DFT results

## gas-phase dissociative ionization e⁻ + Mo(NtBu)(NH2)2 → Mo(NtBu)(NH2)⁺ + NH2 + 2 e⁻
PBE0-D3(BJ)//ωB97X-D3(BJ) results
remark: not checked against measurements; a ground state's spin is unsure
thermochemical threshold energy at 0 K: 9.73 eV

## Ta_Mo in Mo(110) (site depth 4.4 Å)
rev-vdW-DF2 results
height of Ta above the clean surface's top atoms: -4.36 Å
displacement of Ta from the lattice site: 0.01 Å
distance from Ta to the nearest Mo: 2.75 Å
Bader charge of Ta: 0.54 e
largest displacement of a host atom: 0.03 Å

## Co (Fm-3m), C trapped at a vacancy, ferromagnetic, C next to 5 Co
RPBE results
shortest C-Co distance: 1.85 Å
distance of C from the nearest ideal Co site (a vacated one): 1.67 Å

## amorphous InGaZnO4 of low density (5.24 g/cm³), O atom (bonded to 3 In; 3.95 Å from the defect) at an O vacancy holding one H (charge -1; as H on metal; the missing O was bonded to 2 In and 1 Ga; nearest metals In at 1.6 Å, In at 2.0 Å, In at 2.9 Å, In at 3.5 Å and Ga at 3.5 Å)
LAK on r²SCAN geometries results
remark: such values missed their lab check; a learned potential made the glass; metals trap two of the electrons, and in HSE06 such forms are almost never as stable as charge +1
quadrupole coupling C_Q of ¹⁷O: 3.27 MHz